DFT results

Formula, Space group, System, lab value, Functional, Remark, Result
CaLa2PtO, P4/mmm, -, -, HSEsol+SOC, -, electronic density of states near the Fermi level (within about 0.2 eV) 0.526 states/eV per atom
TaMoPt2, Pmmm, -, -, MS2, -, electronic density of states near the Fermi level (within about 0.2 eV) 0.721 states/eV per atom; Fermi velocity averaged over the Fermi surface 3.778 10⁵ m/s
In2BAs2Sb, Imm2, -, -, DFT (r2SCAN), -, calculated lowest direct bandgap 0.349 eV
LaAgAu2, I4/mmm, -, -, mBEEF, -, ΔH_f -0.65 eV per atom
HfTeF2, R3m, -, -, PET-MAD-S 1.6 (machine-learned potential), -, Voigt–Reuss–Hill shear modulus 39.04 GPa; Hill Young's modulus E_H 104.2 GPa; single-crystal elastic constant C11 197.2 GPa; single-crystal elastic constant C12 129.3 GPa; single-crystal elastic constant C13 49.40 GPa; single-crystal elastic constant C33 141.1 GPa
CrFeCoSi, F-43m, -, -, PET-OMat-S (machine-learned potential), -, wavenumber of the lowest-lying optical phonon at the Brillouin zone centre (negative if imaginary) 249.1 cm-1
PSeBr, R3m, -, -, r²SCAN+D3(BJ), -, average volume per atom 23.9 Å³/atom
rutile VO2, P42/mnm, +1% axial strain in the [110] direction, -, DFT (PBEsol), -, electronic density of states near the Fermi level (within about 0.2 eV) 0.513 states/eV per atom; spin polarization around the Fermi energy 79.35 %; highest spin moment of any atom 0.862 Bohr magnetons; energy difference ΔE with respect to the unstrained lattice 1.414 meV/atom; longitudinal stress in uniaxial tension (+) or compression (−) 4.573 GPa
CdZrZn2, P4/mmm, in the MgZrZn2 lattice, -, hybrid DFT (HSE06), -, calculated energy band gap 0.00 eV
Al6P3AsSb2, P3m1, "+1% uniaxial strain along [0001], other dimensions held", -, DFT (LDA), doubtful: the gap is so narrow that the bands may be crossed or inverted, calculated energy band gap 0.11 eV
ordered Sc0.375In0.375Ga0.25N, P2/m, -, -, GAM, -, calculated lowest direct bandgap 1.531 eV
Hf5AlC2, P-6m2, -, -, DFT (r2SCAN), -, ΔH_f -0.69 eV per atom
ordered In0.25Al0.75N, Amm2, -1.5% biaxial strain parallel to (001), -, PBEsol+D3(BJ), -, calculated lowest direct bandgap 1.893 eV
ordered InP0.2As0.8, I-4m2, "(001)-plane biaxial strain: +2.4%, cell clamped out of plane", -, DFT (PBEsol), -, energy difference ΔE with respect to the unstrained lattice 11.87 meV/atom; mean in-plane normal stress in the tension-positive convention 2.727 GPa
Hf2SnS4Se2, Cm, -, -, r²SCAN-L, doubtful, CBM effective mass 0.71 mₑ
Ge5Si3, R3m, +1.2% uniaxial strain along [11-20], -, DFT (PBEsol), -, wavenumber of the lowest-lying optical phonon at the Brillouin zone centre (negative if imaginary) 56.44 cm-1
LiSrCuClF5, P1, -, -, DFT (PBEsol), -, "largest normal-mode wavenumber at the simulation cell's Brillouin-zone center 461.3 cm-1; highest spin moment of any atom 1.048 Bohr magnetons; energy of mixing ΔE_mix (reference states: LiSrCuF6 and LiSrCuCl6, both in space group P312) 3.051 meV/atom"
FeC2N2S2, P-1, -, -, r²SCAN+rVV10, doubtful: the cell isn't fully relaxed, ΔH_f 0.08 eV per atom
CsNaLi2Te2, P4mm, -, -, hybrid DFT (HSE06), -, ΔH_f -1.14 eV per atom
Mg6Ir2Au, P-3m1, -, -, DFT (PBEsol), -, wavenumber of the lowest-lying optical phonon at the Brillouin zone centre (negative if imaginary) 47.20 cm-1; phonon resistivity ρ_ph perpendicular to c at room temperature 17.16 micro-ohm cm; 300 K lattice-scattering resistivity along c 24.94 micro-ohm cm; electron-phonon interaction constant lambda 0.486; electron MFP at room temperature 10.55 nm
TiNbAu, P4/nmm, +0.8% axial strain in the [100] direction, -, MACE-MPA-0 (machine-learned potential), -, energy difference ΔE with respect to the unstrained lattice 0.396 meV/atom; longitudinal stress in uniaxial tension (+) or compression (−) 0.902 GPa
BaSrMgMoO6, F-43m, -, -, WC, -, calculated energy band gap 2.12 eV
NaInSeTe, R3m, -, -, hybrid DFT (HSE06), doubtful: it includes the strain energy of another functional's geometry, ΔH_f -0.76 eV per atom
KCdP, P63/mmc, -, -, hybrid DFT (HSE06), without LO-TO splitting, highest phonon wavenumber at q = 0 (without LO–TO splitting) 278 cm-1
ordered BeZn0.5Hg0.5Se2, I-4, -, -, WC, -, calculated energy band gap 1.58 eV
ordered LiBeAs0.25P0.75, Imm2, -, -, hybrid DFT (HSE06), -, calculated lowest direct bandgap 2.103 eV
ordered ZnS0.5Se0.25Te0.25, Amm2, -, -, WC, -, CBM effective mass 0.12 mₑ
2H-WTe2, P63/mmc, -, "WTe2 (1T', 6-layer polytype): band gap = 0.06 eV (quantum spin Hall monolayer on bilayer graphene/6H-SiC, ARPES)", HISS+SOC, -, calculated energy band gap 0.97 eV
Ti4N3, Cmmm, -2.25% axial strain in the [010] direction, -, DFT (PBEsol), -, average volume per atom 10.4 Å³/atom
ordered Cd0.5Zn0.5SiAs2, I-4, +1% biaxial strain parallel to (100), -, TASK, -, calculated lowest direct bandgap 1.896 eV
ordered NaGa0.5Al0.5O2, I-4, -, -, DFT (r2SCAN), -, ΔH_f -2.42 eV per atom
InGa2P2As, I-4m2, pressure: 2 GPa, -, PET-MAD-S 1.6 (machine-learned potential), without LO-TO splitting, highest phonon wavenumber at q = 0 (without LO–TO splitting) 355 cm-1